{"formula": "rhombohedral KRhSe2", "sg": "R-3m", "xc": "DFT-PBEsol", "C13 [GPa]": 36.04, "C33 [GPa]": 67.13, "C44 [GPa]": 29.18, "Poisson's ratio (Voigt–Reuss–Hill average)": 0.275}
{"formula": "rhombohedral V3Ru2Ga2", "sg": "R-3m", "xc": "DFT-r2SCAN", "V/N [A^3/atom]": 13.5}
{"formula": "orthorhombic PbSnS2 (100) surface", "sg": "Pmmn", "case": "8.2 Å slab", "xc": "DFT-PBEsol", "CBM depth below vacuum [eV]": 3.51}
{"formula": "tetragonal BaCaMn2O5", "sg": "P4/mmm", "case": "substitutional Y impurity at the Ca site, site fraction 1/4", "xc": "DFT-r2SCAN", "remark": "not the ground state", "density of states within about 0.4 eV of the Fermi energy [states/eV per atom]": 0.167, "degree of spin polarisation around E_F [%]": 99.12, "net magnetic moment of the simulation cell (spin only) [μB]": 33, "largest local spin magnetic moment μ_spin [μB]": 3.529}
{"formula": "cubic AgAu3GeSb3", "sg": "Pm-3m", "xc": "DFT-r2SCAN", "remark": "doubtful: the cell and its end members may not have kept one structure", "mixing energy relative to Au4GeSb3 and Ag4GeSb3 in the Pm-3m structure [meV/atom]": 3.101}
{"formula": "tetragonal Rh2In2Sn", "sg": "P4/mbm", "xc": "MACE-MPA-0 (machine-learned potential)", "B_0 [GPa]": 106}
{"formula": "tetragonal Ca2MgAg4Al3", "sg": "P-4m2", "xc": "MS-PBEl", "remark": "doubtful: it includes the strain energy of another functional's geometry", "heat of formation [eV per atom]": -0.28}
{"formula": "orthorhombic MoRu4Ni3", "sg": "Pmm2", "xc": "DFT-PBEsol", "lattice constant a [Å]": 2.680, "lattice parameter b [Å]": 8.321, "cell parameter along the c axis [Å]": 4.506}
{"formula": "cubic V6RhGa", "sg": "Pm-3", "case": "neutral vacancy on the vanadium sublattice, 32-atom supercell, elemental reference states", "xc": "r2SCAN+SOC", "E_form [eV]": 2.63}
{"formula": "rhombohedral Sc2Te3 (11-20) surface", "sg": "R-3", "case": "7.0 Å slab", "xc": "DFT-HSE06", "calculated E_g^dir [eV]": 1.855}
{"formula": "orthorhombic Si11C", "sg": "Pmm2", "case": "neutral vacancy on the Si sublattice (site 3 of 7), supercell size: 48 atoms, chemical potential limit: Si-rich", "xc": "MS1", "remark": "doubtful: it includes the strain energy of another functional's geometry", "E_form [eV]": 3.64}
{"formula": "Bi2Si2O7", "sg": "C2/m", "xc": "DFT-HSE06", "calculated widest DOS gap near the Fermi level E_F [eV]": 3.486, "calculated ε(lowest unoccupied) − ε(highest occupied) [eV]": 3.486}
{"formula": "monoclinic InAlS2 (100) surface", "sg": "C2", "case": "15.0 Å slab", "xc": "optB88-vdW", "calculated energy gap [eV]": 1.34}
{"formula": "rhombohedral Zr3TiNb3N8", "sg": "R-3m", "case": "neutral vacancy on the N sublattice (6-fold site), 30-atom supercell, elemental reference states", "xc": "DFT-HSE06", "remark": "doubtful: it includes the strain energy of another functional's geometry", "E_form [eV]": 2.46}
{"formula": "BaPtIn3", "sg": "P4/nmm", "case": "(100) surface, 4.8 Å film", "xc": "vdW-DF3-opt1", "remark": "doubtful", "density of states within about 0.2 eV of the Fermi energy [states/eV per atom]": 0.590}
{"formula": "orthorhombic HgGeSe (110) surface", "sg": "Pmn2_1", "case": "13.3 Å slab", "xc": "DFT (LDA)", "CBM depth below vacuum [eV]": 4.72}
{"formula": "tetragonal NpCu2Ge2 (100) surface", "sg": "I4/mmm", "case": "4.0 Å slab", "xc": "DFT-HSE06", "magnetic moment per atom [μB/atom]": 0.81}
{"formula": "tetragonal LaIrAl6", "sg": "P4/mmm", "case": "substitutional Zn impurity at the Al site (9-fold site), site fraction 1/24", "xc": "DFT-r2SCAN", "lattice constant a [Å]": 4.291, "cell parameter along the c axis [Å]": 8.412, "average distance from the dopant site to its 9 nearest neighbors [Å]": 2.808, "relative variation of the volume per atom [%]": -0.125}
{"formula": "triclinic Y6Ge2Se3S", "sg": "P-1", "case": "neutral vacancy on the Y sublattice (next to 1 Ge, 2 S and 3 Se), 36-atom supercell, elemental reference states", "xc": "MACE-MPA-0 (machine-learned potential)", "E_form [eV]": 2.24}
{"formula": "monoclinic Tl3In2I5 (110) surface", "sg": "C2/m", "case": "9.2 Å slab", "xc": "MS-B86bl", "E_vac − E_VBM [eV]": 5.14}
{"formula": "FrPbSb", "sg": "C2/m", "case": "Bi substituting for Sb, 1 in 12", "xc": "DFT-r2SCAN", "substitution energy [eV]": 0.19}
{"formula": "orthorhombic TaNb2Mo3 (010) surface", "sg": "Amm2", "case": "9.6 Å slab", "xc": "DFT-HSE06", "work function φ [eV]": 3.66}
{"formula": "TiCu2", "sg": "Fd-3m", "case": "Mg substituting for Ti, 1 in 8", "xc": "DFT-r2SCAN", "lattice constant a [Å]": 6.874, "average distance from the dopant site to its 16 nearest neighbors [Å]": 2.899, "relative variation of the volume per atom [%]": 0.339}
{"formula": "MgCdHg3S5", "sg": "R3m", "case": "(11-20) surface, 8.3 Å film", "xc": "PBEsol+D3", "E_vac − E_VBM [eV]": 5.65}